DFT results

crystal & space group & theory & result \\
\hline
Y3Fe2Co7 & R-3m & DFT (r2SCAN) & site-projected magnetic moment of Fe 2.87 μB \\
In₄Sn₃O₁₂ & No. 2 & DFT (r2SCAN) & B/G 2.61; longitudinal wave speed c_L 6.16 km/s; sound velocity v_T (shear mode) 3.10 km/s; average sound velocity 3.48 km/s; θ_D 450 K; theoretical minimum κ_L 1.3 W/(m·K) \\
Zr₄Pt₂N & No. 227 & DFT (r2SCAN) & ε″ (interband, 0.5 eV) 56; ε″ (interband, 0.75 eV) 56; ε″ (interband, 1 eV) 42; ε″ (interband, 1.25 eV) 28; ε″ (interband, 1.5 eV) 27; ε″ (interband, 2 eV) 19 \\
CsLi₂TeCl & No. 107 & hybrid DFT (HSE06) & calculated smallest direct band-gap energy E_g,dir 3.59 eV; calculated E_g (with SOC) 3.34 eV; calculated direct band gap with SOC 3.34 eV \\